First-principles data

Calculations on the (110) surface plane of chalcopyrite silver aluminum selenide (space group I-42d, tetragonal) (t_film = 10.7 Å) with DFT (PBEsol) yield an IP of 5.8 eV.
With AM05, we obtain for the (100) surface plane of anatase-type zirconia (space group I4₁/amd, tetragonal) (t_film = 10.1 Å) an IP of 6.4 eV.
With PBE+D3(BJ), we obtain for a sheet of InGaSe2 (space group P63mc) (4 layers) (remark: doubtful) an IP of 5.0 eV.
Calculations on the (11-20) surface of MgZnTe2 (space group P3m1) (8.9 Å film) with DFT (PBE) yield an IP of 5.6 eV.
Calculations on the (110) surface of AlN (space group F-43m) (4.6 Å film) with DFT (LDA) yield an IP of 5.4 eV. Experiment gives AlN (P63mc) an ionisation energy of 9.5 eV (air-exposed epitaxial film, unchanged after sputter and anneal, synchrotron ARUPS).
Calculations on the (10-10) surface plane of 2H-zinc sulfide (t_film = 13.3 Å) with PBE0@PBE yield an IP of 7.2 eV. Measurements on ZnS (phase not stated) find an ionisation energy of 7.6 eV.
With DFT (PBE), we obtain for the (11-20) surface plane of Pb₃C₂Ge (space group P3m1, trigonal) (t_film = 6.0 Å) an IP of 3.7 eV.
Calculations on the (100) surface of HfNbO4 (space group Pmmn) (7.1 Å film) with PW91 yield an IP of 3.3 eV.
Calculations on the (010) surface plane of BeZn₂S₂Se (space group Imm2, orthorhombic) (t_film = 22.2 Å) with DFT (PBE) yield an IP of 5.8 eV.
Calculations on a nanosheet of W₂MoS₅Se with WC (remark: doubtful) yield an IP of 6.0 eV.
Calculations on the (11-20) surface plane of InGa₂PAs₂ (space group P3m1, trigonal) (t_film = 4.0 Å) with DFT (PBEsol) yield an IP of 5.3 eV.
Calculations on the point defect S_Cl in a sheet of V₂Cl₃Br₃ (16.7% S doping) with DFT (r2SCAN) (remark: doubtful: the cells may differ in a second way, such as a distortion that only some of them made, so their differences needn't come from the stated change) yield an IP of 6.6 eV.